Computed values

Q: What does rev-vdW-DF2 give for the band of the symmetric C-H stretch of CH3 bonded to Ga (2 modes per cell) at the reacting site after the step O-SiMe3* + GaMe3 → O-GaMe2* + SiMe4 (earlier: SiMe3(NMe2) binds at O-H and loses NMe2 as HNMe2) on α-cristobalite SiO2(101) with 4.9 single silanols per nm² (1.6 nm² cell) (remark: such values missed their lab check in r2SCAN+rVV10; the product may have lower forms)?
A: The mean harmonic wavenumber weighted by IR intensity is 2950 cm-1.